First-principles data

We ran r2SCAN + SOC on electron carriers in monoclinic CuAs3O8 (C2/m) (remark: The undoped crystal's own electrons and holes change the coefficient by 10 μV/K or more up to 10¹⁹ per cm³ at 300 K, up to 10²⁰ at 600 K and up to 10²⁰ at 900 K, and the second set's often at heavier doping and lower temperature too. Those values hang on the gap, and on giving electrons and holes the same relaxation time. r2SCAN usually makes a gap too narrow. HSE06 gives these bands a gap of 0.96 eV) and found that its Seebeck coefficient S at T = 900 K and doping concentration 1e+18 cm⁻³ is -121 uV/K, its Seebeck coefficient S at T = 900 K and doping concentration 1e+19 cm⁻³ is -121 uV/K, its Seebeck coefficient S at T = 900 K and doping concentration 1e+20 cm⁻³ is -120 uV/K and its Seebeck coefficient S at T = 900 K and doping concentration 1e+21 cm⁻³ is -63 uV/K.